Formula, Space group, Theory, Remark, ΔHf [eV per atom]
LiGaC, P63/mmc, PBEsol, -, 0.2
CrB3, R-3m, LDA, doubtful: it includes the strain energy of another functional's geometry, -0.3
Sc3SnC2, P63/mmc, r2SCAN, -, -0.7
PbSe3, P21/m, vdW-DF2, -, -0.2
Co3Pd, P-6m2, mBEEF, doubtful: it includes the strain energy of another functional's geometry, 0.0
Hf4ZnIn3, I4/mmm, PBEsol, -, -0.2
MgPb3Se3Te, Pmm2, MACE-MPA-0 (machine-learned potential), -, -0.6
CsRbLi4As2, Pmm2, r2SCAN, doubtful: it includes the strain energy of another functional's geometry, -0.7